Compound; Symmetry; Case; Theory; Remark; IP [eV]
(010) Bi2ClInS4 surface; No. 12; d_slab = 7.8 Å; r2SCAN+rVV10; -; 6.56
(110) La2Ni2O5 surface; No. 84; d_slab = 9.3 Å; HSE06; -; 3.76
MnPtF6; R-3; (10-10) surface, 4.5 Å film; r2SCAN; not the ground state; 7.45
(010) Bi2CaO4 surface; No. 43; d_slab = 8.9 Å; r2SCAN; -; 5.06